Computed values

We ran PBE+D3(BJ) on ordered Sb<sub>2</sub>S<sub>1.5</sub>Te<sub>1.5</sub> in C2/m, monoclinic (+1.2% uniaxial strain along [001]) and found that its longest S–X distance (X = first-shell neighbor) is 3.110 angstrom and its average transverse strain is -0.362 %.
When the tantalum tungsten molybdenum selenide TaWMo<sub>2</sub>Se<sub>8</sub> in P-6m2, hexagonal (-0.5% biaxial strain in the (11-20) plane) is calculated with GFN1-xTB (tight binding), the DOS within ~0.4 eV of E<sub>F</sub> is 0.281 states/eV per atom.